[r²SCAN] Y2MnGe3 (Pmm2): orbital-resolved DOS at EF for Y 4d (eV⁻¹ per Y atom) = 0.63, orbital-resolved DOS at EF for Mn 3d (eV⁻¹ per Mn atom) = 0.63, orbital-resolved DOS at EF for Ge 4s (eV⁻¹ per Ge atom) = 0.044, orbital-resolved DOS at EF for Ge 4p (eV⁻¹ per Ge atom) = 0.19